First-principles data

| compound | system | theory | remark | energy of the transition state less that on the clean surface, both relative to the gas [eV] |
|---|---|---|---|---|
| HI(ads) → H(ads) + I(ads) over Ru(0001) at 2.9 nm⁻² PF3 precoverage | simulation cell of 1.02 nm² in the surface plane | r2SCAN+rVV10//rev-vdW-DF2 | the same calculation in rev-vdW-DF2 missed its lab check on clean surfaces' barriers; the clean surface's value is doubtful; the saddle is mainly another motion than the bond's breaking | -0.23 |
| CH3CH2OH* → CH3CHOH* + H* on Ir(111) precovered with 2.9 CH2CHCH2/nm² | simulation cell of 1.03 nm² in the surface plane | RPBE//rev-vdW-DF2 | it binds differently on the clean surface | 1.08 |
| reaction MoCp(CO)2(NO)* + O* → Mo(cyclo[CCHCHCHCH])(CO)2(NO)* + OH* on Mo(110) precovered with 11.4 O per nm² | simulation cell of 1.75 nm² in the surface plane | rev-vdW-DF2 | this method missed its lab check on clean surfaces' barriers; the layer has a lower arrangement that the search missed; the layer rearranges into a higher form than its reference, and a lower one may exist; the clean surface's cell may differ in width | 3.52 |
| reaction Rh(CH2CHCHCH2)(Cp)* → Rh(Cp)* + CH2CHCHCH2* on Rh(211) precovered with 11.2 H per nm² | simulation cell of 1.78 nm² in the surface plane | r2SCAN+rVV10//rev-vdW-DF2 | the same calculation in rev-vdW-DF2 missed its lab check on clean surfaces' barriers; the slab's lower magnetic state isn't used; it binds differently on the clean surface | 0.89 |
| reaction Ni(CH2CHCH2)(Cp)* → Ni(cyclo[CCHCHCHCH])(CH2CHCH2)* + H* on Ni/Si-terminated NiSi(111) precovered with 5.2 Cl per nm² | simulation cell of 1.16 nm² in the surface plane | r2SCAN+rVV10//rev-vdW-DF2 | the same calculation in rev-vdW-DF2 missed its lab check on clean surfaces' barriers; the layer rearranges into a higher form than its reference, and a lower one may exist; the search may have missed a lower arrangement of the layer; it binds differently on the clean surface | 1.36 |